Computed values

* Pd7 Rh2 (P3̄1m), (101̄0) slab, 4.1 Å thick layer: DFT-HSE06 mean density of states in a window of roughly ±0.2 eV centred on EF 0.919 states/eV per atom